Calculated properties

Compound  Space group  Case  Functional  Remark  Result  measured
intermetallic Ti2MnFe  No. 123  -  PBEsol  -  elastic stiffness constant C12 117.9 GPa; elastic stiffness constant C13 109.6 GPa; elastic stiffness constant C33 378.3 GPa; elastic stiffness constant C44 67.49 GPa; maximum atom-resolved spin moment 0.622 μ_B; isotropic Poisson ratio (VRH) 0.308  -
intermetallic Sr6Rh2Ag  No. 162  -  PBEsol  -  mean density of states in a window of roughly ±0.2 eV centred on EF 0.585 states/eV per atom; Hill shear modulus 9.62 GPa; Hill-averaged Young's modulus 25.33 GPa; elastic stiffness constant C11 36.77 GPa; elastic stiffness constant C12 18.23 GPa; elastic stiffness constant C13 16.67 GPa  -
silver zinc tin sulfide Ag2ZnSnS4  No. 121  manganese dopant on a silver site, 1 in 8  r²SCAN  -  a 5.538 Å; c-axis length 11.99 Å; average distance from the dopant site to its 4 nearest neighbors 2.427 Å; per-atom volume change ΔV/V0 0.271 %  -
Ti3MoGa2  Cmmm  (100) surface, 4.3 Å film  r²SCAN  -  calculated band gap 0.00 eV  -
strontium gold indium silicide Sr2Au4InSi3  No. 115  -  WC  doubtful: it includes the strain energy of another functional's geometry  enthalpy of formation -0.54 eV/atom  -
zeta-Nb2O5  -  selenium dopant on a niobium site, 1 in 8  r²SCAN  -  total magnetization of the cell 1 μ_B; maximum atom-resolved spin moment 0.148 μ_B  -
zinc molybdenum oxide ZnMoO4  No. 13  germanium dopant on an oxygen site (2-fold site), 12.5% Ge  DD-PBE0  -  calculated widest gap in the density of states around EF 1.677 eV; calculated occupied-unoccupied gap 1.677 eV; total magnetization of the cell 2 μ_B  undoped ZnMoO4 (wolframite, P2/c): band gap = 3.22 eV
T2-Ta5B2Si  -  neutral tantalum vacancy (4-fold site), 32-atom cell, from the pure elements  r2SCAN+rVV10+SOC  doubtful: it includes the strain energy of another functional's geometry  formation energy E_f 3.19 eV  -
intermetallic Ta4Ti2SnPb  No. 5  -  r²SCAN  -  cell volume per atom 18.6 A^3/atom  -
Heusler MnCo2Si  Fm-3m  Ge substituting for Si, 1 in 8  PBEsol  -  substitution energy E_sub 0.85 eV  -
Ta3B2  P4/mbm  -  r2SCAN+rVV10  -  mean density of states in a window of roughly ±0.4 eV centred on EF 0.257 states/eV per atom  -
hafnium zirconium niobium nitride HfZr3NbN5  No. 107  fluorine dopant on a nitrogen site (next to 4 Hf, 1 Nb and 1 Zr), 1 in 25  r²SCAN  -  mean density of states in a window of roughly ±0.4 eV centred on EF 0.296 states/eV per atom  -
Hf5Zn  P4/mmm  neutral Hf vacancy (site 2 of 3), 24-atom cell, Zn-rich  r²SCAN  -  formation energy E_f 2.32 eV  -
barium gallium oxide Ba4GaO  No. 31  neutral barium vacancy (13-fold site), 24-atom cell  HSEsol  doubtful: a label or description may not fit the structure that was computed  mean density of states in a window of roughly ±0.4 eV centred on EF 0.748 states/eV per atom  -
rubidium rhodium fluoride Rb2RhF6  No. 164  neutral lithium interstitial, 27-atom cell, from the pure elements  AM05  doubtful: it includes the strain energy of another functional's geometry  formation energy E_f -3.74 eV  -
CsLaCdTe3  Cmcm  neutral Te vacancy (5-fold site), 36-atom cell  B1WC  -  calculated widest gap in the density of states around EF 2.173 eV; calculated occupied-unoccupied gap 2.173 eV  -
Ag3NO3Se  R3c  Co substituting for Ag, 1 in 12  r2SCAN+rVV10  doubtful: the moment doesn't fit the electron count, so bands are partly filled on this k-mesh  total magnetization of the cell 2.917 μ_B; maximum atom-resolved spin moment 2.475 μ_B  -
SrOs2O6  P-31m  (10-11) surface, 10.2 Å film  HISS+SOC  -  electron affinity χ 4.71 eV  -
titanium palladium silicide TiPdSi  No. 62  manganese dopant on a titanium site, 25% Mn  PBEsol+DMFT  -  max. long-lived d moment (PM state) 3.353 μ_B; largest equal-time local magnetic moment of any d shell 3.547 μ_B  -
K2IrBr6  C2/m  -  SevenNet-0 (machine-learned potential)  doubtful: the cell is unstable against strain in DFT  Hill shear modulus 1.82 GPa; Hill-averaged Young's modulus 5.11 GPa; isotropic Poisson ratio (VRH) 0.408; longitudinal wave velocity of the polycrystalline aggregate 1.687 km/s; S-wave velocity of the polycrystalline material 0.663 km/s; Debye temperature (elastic) 69.41 K  -
intermetallic SrLa5In6  No. 71  (0 0 1) slab, 8.3 Å film  HSE06  -  mean density of states in a window of roughly ±0.2 eV centred on EF 1.020 states/eV per atom  -
intermetallic Ca2Ag4ZnGa3  No. 115  -  r²SCAN  -  mean density of states in a window of roughly ±0.4 eV centred on EF 0.439 states/eV per atom  -
intermetallic TiNi2Cu  No. 59  (1 0 0) slab, 8.3 Å film  optPBE-vdW  -  mean density of states in a window of roughly ±0.2 eV centred on EF 0.674 states/eV per atom  -
silver nickel sulfide AgNiS2  No. 194  -  HSE06  -  mean density of states in a window of roughly ±0.2 eV centred on EF 0.550 states/eV per atom  -
N5S5Cl  C2/c  Se substituting for Cl, 1 in 4  r2SCAN+D4  doubtful: it includes the strain energy of another functional's geometry  substitution energy E_sub 2.49 eV  -
AlRbC2O6  No. 148  germanium dopant on an aluminum site, 1 in 4  r2SCAN+rVV10  -  substitution energy E_sub 6.44 eV  -
scandium nickel silicide Sc2Ni2Si  No. 71  (1 0 0) slab, 5.8 Å film  r2SCAN+rVV10  -  calculated band gap 0.00 eV  -
intermetallic Ti2WRu  No. 123  (1 1 0) slab, 6.5 Å film  optB88-vdW  -  calculated band gap 0.00 eV  -
NiAs-type ScTe  -  boron dopant on a tellurium site, 25% B  HISS  -  mean density of states in a window of roughly ±0.4 eV centred on EF 0.590 states/eV per atom  -
intermetallic SrMg6Zn4  No. 187  neutral zinc vacancy (8-fold site), 33-atom cell  HSE06  -  mean density of states in a window of roughly ±0.4 eV centred on EF 0.346 states/eV per atom  -
intermetallic Au2AgZn  No. 123  (1 1 0) slab, 8.3 Å film  HSE12s  -  calculated band gap 0.00 eV  -
intermetallic Mn8Co3NiAl4  No. 215  -  PBEsol  doubtful  cell volume per atom 11.3 A^3/atom  -